DFT results

* amorphous-phase SiO2, one triplet O2 molecule, at the critical doorway of a single cell, a ring made of 7 Si and 7 O, centred 2.25 Å from the nearest atom in the unperturbed glass structure, O–O closest approach of 2.52 Å: r²SCAN on r²SCAN+rVV10 geometries (remark: not checked against measurements; a learned potential made the glass; the search can miss sites where the gas takes an electron or reacts) activation energy for permeation, from the gas phase to the top of the easiest path through the glass 0.70 eV, activation energy for diffusion, from the most stable site to the top of the easiest path through the glass 0.77 eV